Calculated properties

Al3Ru2, slab model of the (001) surface, about 14 Å thick, with Co for the outermost Al by DFT-PBEsol -> calculated band gap 0.00 eV
Ti5C2N3 [R-3m, No. 166], O_i^{×}, 40-atom cell, from the pure elements by revTPSS (remark: doubtful: it includes the strain energy of another functional's geometry) -> energy of formation 3.05 eV
(0001) AlGaO3 surface [R-3, No. 148], 17.9 Å film by DFT-PBE -> ionization potential (IP) 6.54 eV
AlSrGe [P-6m2, No. 187], Al_Ge^{×}, 24-atom cell, from the pure elements by DFT (LDA) (remark: doubtful: it includes the strain energy of another functional's geometry) -> energy of formation 0.67 eV